Computed values

Q: What does r2SCAN give for the tin–selenium complex (Sn(Si)–Se(Si)) in Si (silicon) (charge state 0) (remark: such values missed their lab check; one k-point can split like atoms by about 0.3 eV; the frozen core may make Si's shifts 10 to 20% too large)?
A: The initial-state Si 2p binding-energy shift from the perfect crystal (mean over 3 atoms 3.2 Å from the defect's centre, the lower in value of 2 sorts there) is 0.10 eV, the initial-state Si 2p binding-energy shift from the perfect crystal (mean over 3 atoms 3.2 Å from the defect's centre, the higher in value of 2 sorts there) is 0.44 eV, the initial-state Si 2p binding-energy shift from the perfect crystal (mean over 2 atoms 4.0 Å from the defect's centre) is 0.09 eV and the initial-state Si 2p binding-energy shift from the perfect crystal (mean over 6 atoms 4.9 Å from the defect's centre) is 0.09 eV.

Q: What does r2SCAN give for the hydrogen–aluminum complex (H(i)–Al(Si)) in α-quartz silica [P3_221] (charge state 0) (remark: such values missed their lab check)?
A: The initial-state Si 2p binding-energy shift from the perfect crystal (one atom 3.1 Å from the defect's centre) is -0.52 eV, the initial-state O 1s binding-energy shift from the perfect crystal (one atom 3.3 Å from the defect's centre) is 0.20 eV, the initial-state O 1s binding-energy shift from the perfect crystal (one atom 3.4 Å from the defect's centre) is 0.39 eV, the initial-state Si 2p binding-energy shift from the perfect crystal (one atom 3.4 Å from the defect's centre) is -0.51 eV, the initial-state O 1s binding-energy shift from the perfect crystal (one atom 3.7 Å from the defect's centre) is 0.13 eV and the initial-state Si 2p binding-energy shift from the perfect crystal (one atom 3.8 Å from the defect's centre) is -0.49 eV.